crystal; case; theory; remark; sum of the lowest formation energy and the long-range migration barrier, charge +2 [eV]
vacant O site in amorphous InGaZnO4 (3 K/ps quench); 168-atom sample no. 1, Fermi level at the conduction band minimum, against ½O2; r2SCAN; "a learned potential made the glass; not checked against measurements"; 3.46
V_O in a-In-Ga-Zn-O (In:Ga:Zn = 1:3:2); 168-atom sample no. 3, Fermi level at the conduction band minimum, against ½O2; HSE06; "a learned potential made the glass; not checked against measurements"; 4.22
V_O defect in amorphous Ga-Zn oxide, Ga/Zn = 5/1; 174-atom sample no. 8, Fermi level at the conduction band minimum, against ½O2; HSE06 (relaxed in HSE06); "a learned potential made the glass; not checked against measurements"; 5.20